Simulation summary

When the Ta-terminated 211 MAX-structured Ta2AlC(0001)/Sn(100) interface is calculated with r²SCAN+rVV10, the work of separation is 3.28 J m-2, the W_adh (upper limit 2 × metal surface energy) is 1.19 J m-2, the Young's contact angle is 0 ° and the interface spacing is 2.35 Å.
When the LuVO4(100) (I4_1/amd)/V2O5(001) (P2_1/m) heterojunction is calculated with r²SCAN+rVV10 with HSE06 band edges, the valence band offset E_v(film) − E_v(substrate) is 1.57 eV and the conduction band offset E_c(film) − E_c(substrate) is 3.16 eV.
When P-6m2 ZrTe(10-10) on I41/a CaMoO4(001) is calculated with r²SCAN+rVV10, the shortest distance across the interface is 3.31 Å and the interface dipole is -0.20 eV.
When the TiS3(001) (P2_1/m)/HfO2(110) (Fm-3m) interface is calculated with r²SCAN+rVV10, the work of separation is 0.66 J m-2, the shortest distance across the interface is 2.87 Å and the interface dipole is -0.61 eV.
We ran r²SCAN+rVV10 on Cmc21 Al4CO4(110) on P-3m1 La2O2S(0001) and found that its work of separation is 1.58 J m-2, its shortest distance across the interface is 1.79 Å and its interface dipole is 1.47 eV.
We ran r²SCAN with HSE06 band edges on α-FeSi2 deposited on CdS(0001) (remark: this method failed a lab check: a barrier's change between two contacts on one III–V crystal; this method failed a lab check: a barrier's change between two nitrides or other such compounds on Si or Ge) and found that its E_c − E_F at the interface is 0.16 eV and its E_F − E_v at the interface is 2.01 eV.
When I41/amd Sn(100) on Fm-3m CaF2(111) is calculated with r²SCAN+rVV10 (remark: this method failed a lab check: work of separation), the work of separation is 0.29 J m-2.
We ran a dielectric-dependent hybrid + spin-orbit coupling on the junction between KxNa1−xNbO3 (x = 0.5) and LaxY1−xScO3 (x = 0.5), coherently strained to (001)-oriented K0.5Na0.5NbO3 and found that its valence band offset E_v(first layer) − E_v(second layer) is 0.067 eV, its calculated E_g(first layer) is 3.067 eV and its calculated E_g(second layer) is 6.356 eV.